[DFT-LDA] ordered Ti0.5Zr0.5 (I4/mmm): density of electronic states g(E) within roughly 0.2 eV on either side of the Fermi level = 1.569 states/eV per atom
[GGA-PBEsol] Ti5Ge (Cmmm): density of electronic states g(E) within roughly 0.2 eV on either side of the Fermi level = 1.159 states/eV per atom, isotropically averaged Drude plasma energy = 2.704 eV, ⟨ρλ⟩ (orientational average) = 16.22 10⁻¹⁶ Ω m²
[BEEF-vdW] Ti2ZrMoC4 (Pmmm): density of electronic states g(E) within roughly 0.2 eV on either side of the Fermi level = 0.397 states/eV per atom
[r²SCAN] TaWCu2 (Pm): density of electronic states g(E) within roughly 0.2 eV on either side of the Fermi level = 0.486 states/eV per atom, average band velocity magnitude at E_F = 4.438 10⁵ m/s, G_Hill = 41.53 GPa, E_Hill = 116.9 GPa, isotropically averaged Drude plasma energy = 5.086 eV, ⟨ρλ⟩ (orientational average) = 10.95 10⁻¹⁶ Ω m²